Calculated properties

Lu2Mo2C3 (space group C2/m) | r2SCAN, from the optical spectrum | free-carrier plasma energy 2.80 eV
La₅SiTe₄ (space group I4/m, no. 87) | r2SCAN, from the optical spectrum | free-carrier plasma energy 3.76 eV